First-principles data

| crystal | space group | case | functional | average DOS within approximately ±0.4 eV of the Fermi level [states/eV per atom] |
|---|---|---|---|---|
| Ag1 Al3 Ba1 | I4mm, no. 107 | neutral Al vacancy (4-fold site), supercell size: 25 atoms | r²SCAN | 0.390 |